Calculated properties

| formula | space group | case | functional | remark | result |
|---|---|---|---|---|---|
| stack of SiO2 on the polar faces of 4H-SiC (model 2) | - | interface 2, the C face, (000-1), of 4H-SiC against SiO2 | HISS | one small model of the interface; the same calculation in HSE06 missed its lab check | valence band offset (VBM of 4H-SiC less that of amorphous SiO2) 3.08 eV; conduction band offset (CBM of amorphous SiO2 less that of 4H-SiC) 1.79 eV |
| the reaction cyclo[CH(SiCl3)CHCHCHCH]* → cyclo[CH(SiCl2)CHCHCHCH]* + Cl* on Co/Si-terminated CoSi(100) | - | - | RPBE//rev-vdW-DF2 | not checked against measurements | reaction energy at infinite separation of the adsorbed species -0.80 eV |
| (101) face of α-cristobalite (SiO2) bearing 4.9 silicon–hydrogen bonds per square nanometer | - | reaction Si-H* + BuSH → Si-SBu* + H2 (BuSH = butanethiol), 1.63 nm² supercell | r²SCAN+rVV10 | this method missed its lab check on barriers | ΔE‡ (from the adsorbed state) 1.95 eV; ΔE‡ relative to the separated reactants 1.53 eV |
| decomposition of chemisorbed or physisorbed AlH2F to surface-bound AlH2 and F on Al/Co-terminated CoAl(110) | - | - | harmonic transition-state theory on optB88-vdW//rev-vdW-DF2 | the same calculation in rev-vdW-DF2 missed its lab check on barriers | log₁₀ of the forward rate constant kf (s⁻¹) at 200 °C -1.4; log₁₀ of the forward rate constant kf (s⁻¹) at 300 °C 0.9; log₁₀ of the forward rate constant kf (s⁻¹) at 400 °C 2.6; log10 of the backward rate constant in site⁻¹ s⁻¹ at 300 °C and unit coverages 12.4; log10 of the fraction of gas-phase collisions with the surface that lead to reaction at 300 °C 0.0 |
| (10-11) twin boundary in WC-type WC | - | - | r²SCAN + Landauer transport | this method missed its lab check on pure metals' clean boundaries | specific resistance 3.74 fΩ m²; electron reflection coefficient R (mean) 50.4 %; Landauer G/A 0.1348 ×10¹⁵ S/m² |
| the gas-phase dissociative electron attachment e⁻ + CrO2Me2 → Cr(O)Me2 + O⁻ | - | - | ωB97M-V//ωB97X-D3(BJ) | not checked against measurements; unsure, as CCSD(T) disagrees; the double hybrid and the other functionals disagree | thermochemical threshold Eth(0 K) 3.14 eV |
| the Au adatom on Al-terminated fluorite AuAl2(111) | - | ideal cut, lowest-energy termination | PBEsol | the same calculation in r2SCAN missed its lab check on pure metals' adatoms; this ideal face wouldn't be stable in equilibrium | migration barrier 1.00 eV; total activation energy of diffusion (E_form + E_mig), stoichiometric crystal at 300 °C 1.29 eV |
| reaction C2H5Br(g) + e⁻ → CH2Br⁺(g) + CH3⁻(g) + e⁻ | - | parent molecule: bromoethane | r²SCAN-D4//ωB97X-D3(BJ) | not checked against measurements | thermochemical threshold Eth(0 K) 12.38 eV |
| gas-phase ligand exchange Cu(acac)2 + SiH2Cl2 → Cu(acac)Cl + SiH2ClOC(CH3)(CHC(CH3)(O)) | - | acac: acetylacetonate | r²SCAN-D4//ωB97X-D3(BJ) | not checked against measurements | enthalpy of activation at 298 K (doublet pathway, from separated reactants) 55.1 kJ/mol |
| cubic yttria | Ia-3 | Ru dopant on an Y site, substitutional site 8a, coordination number 6 with O ligands, mean bond length at the site 2.28 Å | DD-RSH-CAM | not converged with the cell's size; less sure for a partly filled d or f shell; a charge may not be stable; the carriers may be the host's own; the host's gap may be too wide | (+3/+4) transition level above the valence band 0.63 eV; (+3/+4) transition level below the conduction band 6.45 eV; (+2/+3) triple donor level above the valence band 0.84 eV; (+2/+3) triple donor level below the conduction band 6.25 eV |
| gas-phase reaction ZnHI → Zn + HI | - | - | transition-state theory on CCSD(T)//PBE0-D3(BJ) | not checked against measurements | log10 k∞ (s⁻¹) at 200 °C -14.1; log10 k∞ (s⁻¹) at 300 °C -9.2; log10 k∞ (s⁻¹) at 400 °C -5.7 |
| bare W(110) surface | - | ordered monolayer of the phosphonic acid C10H6F17O3P (R-PO(OH)2 → RPO3* + H2, R = 1H,1H,2H,2H-perfluorodecyl), grafting density 3.54 molecules/nm², 1 per simulation cell | rev-vdW-DF2 | not checked against measurements | average reaction energy per adsorbate (uncoated surface and gas as reference, negative = favourable) -3.94 eV; area-normalized reaction energy with respect to the uncoated substrate and the vapor (negative values favorable) -14.0 eV/nm²; bare-substrate work function 5.07 eV |
| SiBr3Cl adsorbed on Si-terminated hexagonal MoSi2(10-11) | - | - | r²SCAN+rVV10//rev-vdW-DF2 | the same calculation in rev-vdW-DF2 missed its lab check on binding energies | adsorption Gibbs free energy ΔG_ads(T, p) at T = 200 °C and p = 10 Pa, harmonic approximation 0.77 eV; adsorption Gibbs free energy ΔG_ads(T, p) at T = 300 °C and p = 10 Pa, harmonic approximation 1.03 eV; adsorption Gibbs free energy ΔG_ads(T, p) at T = 400 °C and p = 10 Pa, harmonic approximation 1.29 eV |
| bare, unpassivated (100) TiN | - | surface N atom (bonded to 5 Ti, and to Hf of the adsorbate; 0.3 Å above the adsorbate-free surface's top heavy atom) beside intact adsorbed HfCp(NMe2)3, coverage 0.86 × 10¹⁴ cm⁻² | r²SCAN on r²SCAN+rVV10 geometries | - | Q_Bader of N (ground state) -1.87 e; QTAIM charge of N in the presence of the core hole, including the hole's charge -1.55 e |
| a-InGaZnO4 model prepared by cooling at 270 K/ps | - | Zn atom (bonded to 4 O at 1.89 to 2.09 Å), melt-quench model no. 3, without defects | r2SCAN | such values missed their lab check; a learned potential made the glass | ⁶⁷Zn NMR quadrupolar coupling parameter C_Q 21.3 MHz; electric-field-gradient (EFG) asymmetry η 0.57 |
| c-indium(III) oxide | - | F–Mg defect pair (F_O–Mg_In), charge +1, spin 1/2, on the In site with 6 O at a mean 2.18 Å, about C1 symmetry, nucleus: In with 6 O at 2.14 to 2.19 Å, 2.19 Å from the atom with the most spin | DD-PBE0 on HSE06 geometries | - | quadrupolar coupling constant CQ of ¹¹⁵In -94.0 MHz; Voronoi spin population of the atom -0.009 electrons |
| gas-phase dissociative ionization e⁻ + PdCp(NH2) → PdCp⁺ + NH2 + 2 e⁻ | - | - | ωB97M-V//ωB97X-D3(BJ) | not checked against measurements | thermochemical threshold Eth(0 K) 9.05 eV |
| decomposition of chemisorbed or physisorbed CNH to surface-bound CN and H on Co/Si-terminated CoSi2(110) | - | - | rev-vdW-DF2 | - | N–H distance in the transition state, breaking bond 1.41 Å; abs(ν_imag) at the TS, rigid slab 1192 1/cm; net charge on the adsorbate at the saddle point (Bader partitioning) -0.61 e; zero-point energy correction to the forward activation energy -0.18 eV |
| titanium-doped ZrO2 in the polar Pca2_1 phase, Ti on 12.5% of cation sites | - | (001)-oriented film, ε = 0% (biaxial), one Zr28Ti4O64 special quasirandom structure, monodomain, x1 along the long cell axis, x3 along P referenced to fluorite | LDA | not checked against measurements | stiffness tensor element c11 354 GPa; stiffness tensor element c22 383 GPa; stiffness tensor element c33 362 GPa; stiffness tensor element c23 122 GPa; stiffness tensor element c13 100 GPa; stiffness tensor element c12 140 GPa |
| Si(110), with one H on each top Si atom, after adsorbing 0.8 HF per nm² | - | 1.25 nm² cell | rev-vdW-DF2//r²SCAN+rVV10 | a rebuilt layer, which a real surface needn't reach; r2SCAN+rVV10 missed its lab check on level shifts | E_vac(modified) − E_vac(unmodified), each relative to the potential deep in the slab 0.30 eV |
| amorphous HfO2 film surface with an areal OH density of 6.7/nm² | - | reaction C3H7O* + H* → iPrOH at a full inhibitor layer of isopropanol (bound by iPrOH + OH* → C3H7O* + H2O; 5.0 per nm²), 1.19 nm² supercell | transition-state theory on rev-vdW-DF2//r²SCAN+rVV10 | r2SCAN+rVV10 missed its lab check on layers' densities and losses; one patch of a glass that a learned potential made; the loss may only thin the layer | log10 of the net turnover frequency in s⁻¹ at 150 °C, neglecting competing reactions 7.9; log10 of the net turnover frequency in s⁻¹ at 250 °C, neglecting competing reactions 9.4; log10 of the net turnover frequency in s⁻¹ at 350 °C, neglecting competing reactions 10.1; log10 of the net turnover frequency in s⁻¹ at 450 °C, neglecting competing reactions 10.5 |
| nickel monoaluminide | Pm-3m | free-standing [100] nanowire (d = 0.56 nm), wire stoichiometry Al3Ni3, 6 atoms in the 1D unit cell, temperature 300 K, axial current flow | RPBE on rescaled r²SCAN geometries | not checked against measurements; functionals differ widely on its moments; its moments gain little, and may vanish with more k-points | Sharvin conductance 4.93 G₀; ballistic electrical conductance divided by cross-section area 1.50 ×10¹⁵ S/m²; bulk-normalized ballistic conductance per area 1.55; σ/σ_bulk in the constant relaxation time approximation with τ = τ_bulk 0.919 |
| dissociation of adsorbed CH2OH into adsorbed CH2 and OH on the Al-terminated Al3Ta(110) surface | - | - | RPBE//rev-vdW-DF2 | not checked against measurements | reaction energy at infinite separation of the adsorbed species -1.32 eV |
| aqueous reaction Al(OH)2(H2O)-OSi(OH)3 + HF (Al–O cleavage, Al silicate cluster model) | - | 3 extra explicit H2O, [etchant] = 1 M, incoming ligand coordinates to the metal first | ωB97M-V/SMD//B3LYP-D4 | this method missed its lab check; includes the metal's uptake of water; the metal may hold too few waters; forms with a further bridge, which can be much lower, were left out | electronic energy of the entrance-channel complex relative to the separated-reactant asymptote -79.5 kJ/mol; electronic energy ΔE of transition state 1 (hydrogen transfer and Al–F bond formation) referenced to the free reactants -59.3 kJ/mol; electronic energy of INT1 (scissile bond intact, new group other than water bound to the metal) relative to the isolated reactants -120.0 kJ/mol; Eel(TS2, H transfer) − Eel(separated reactants) -82.2 kJ/mol; electronic energy of the second intermediate (bond intact, new non-water ligand on the metal) relative to separated reactants -94.4 kJ/mol; third-step (Al–O bond scission) transition-state electronic energy relative to the reactants at infinite separation -79.3 kJ/mol |
| AlH3(N(CH3)3) adsorbed on Al-terminated θ-CuAl2(001) precovered with 1.1 acac per nm² | - | 1.83 nm² cell, acac: acetylacetonate | RPBE//rev-vdW-DF2 | the same calculation in rev-vdW-DF2 missed its lab check on clean surfaces; the clean surface's cell may differ in width | weakening of adsorption relative to the clean surface (positive if weaker) 0.26 eV |
| La-Ag compound LaAg2 | Imma | r2SCAN-optimized geometry with lattice parameters a < b < c | HSE06 + Boltzmann transport with a constant mean free path | not checked against measurements | transverse Lorentz-force magnetoresistance Δρ/ρ (mean over three axes, B × MFP = 100 T nm) 2.8 %; transverse Lorentz-force magnetoresistance Δρ/ρ (mean over three axes, B × MFP = 1000 T nm) 68 %; orbital LMR at B × MFP = 100 T nm (mean of three axes) 0.92 %; orbital LMR at B × MFP = 1000 T nm (mean of three axes) 19 % |
| decomposition of chemisorbed or physisorbed Ir(CH2CHCH2)(CO)3 to surface-bound Ir(CH2CHCH)(CO)3 and H on Al/Ir-terminated IrAl(110) | - | - | rev-vdW-DF2 | this method puts whole depositions too far uphill | reaction energy at infinite separation of the adsorbed species 0.08 eV |
| gaseous Mo(iPrCp)2H2 | - | name: dihydridobis(isopropylcyclopentadienyl)molybdenum | binary-encounter-Bethe (BEB) theory on Hartree-Fock orbitals with an ωB97M-V threshold | not checked against measurements; Hartree-Fock's electronic state may differ from DFT's | total electron-impact ionization cross section Q_ion(50 eV) 41.7 Å²; total electron-impact ionization cross section Q_ion(70 eV) 43.9 Å²; total electron-impact ionization cross section Q_ion(100 eV) 42.6 Å²; total electron-impact ionization cross section Q_ion(200 eV) 33.6 Å²; total electron-impact ionization cross section Q_ion(500 eV) 19.6 Å²; total electron-impact ionization cross section Q_ion(1000 eV) 11.9 Å² |
| Mo on Hf's site in free-standing monolayer 1T-HfS2 | - | - | HSE06 | the defect holds the carrier little better than the perfect sheet does; such values missed their lab check | (+1/+2) double donor level above the valence band -0.16 eV; (+1/+2) double donor level below the conduction band 2.34 eV; Fermi-level position of the +2/+1 charge-state transition, with the vacuum level as zero -7.22 eV |
| the aqueous oxidation of the Si-Si bond of SiF-Si under the dimer of a nine-atom cage cut from Si(100) and capped with H (a cluster model of silicon) by H2O2 | - | 3 further explicit waters, etchant at 1 mol/L, multistep oxidation | r²SCAN-D4/SMD//B3LYP-D4 | this method missed its lab check | ΔG‡(25 °C, largest rise from reactants or any earlier minimum) 57.0 kJ/mol; log10 of the Eyring rate constant per bond (s⁻¹) at 25 °C and 1 M etchant 2.8 |
| gas-phase reaction WO2Br2 → WOBr2 + O | - | - | ωB97M(2)//PBE0-D3(BJ) | not checked against measurements; a ground state's spin is unsure | molar reaction enthalpy at 298 K 689.6 kJ/mol |
| wurtzite Zn0.67Mg0.33O doped with Al (4.17% of cation sites), charge-compensated by cation vacancies (2.08% of cation sites) | - | cell and ions relaxed to zero stress, single Zn29Mg16Al2O48 SQS cell | HSE06 | not checked against measurements | ε⊥^S (static, E ⊥ c) 7.04; ε33^S (static) 8.28 |